Computed values

crystal & space group & theory & result \\
\hline
SrSc4HfN6 & P-3m1 & DFT-r2SCAN & mass per unit volume 5.87 g/cm³; E_compound − E_competing phases 96 meV per atom; energy of cohesion 6.31 eV per atom \\
Pt2B & P63/mmc & DFT-r2SCAN & mass per unit volume 17.36 g/cm³; E_compound − E_competing phases 91 meV per atom; energy of cohesion 6.04 eV per atom; N(E_F) 0.60 per eV per atom \\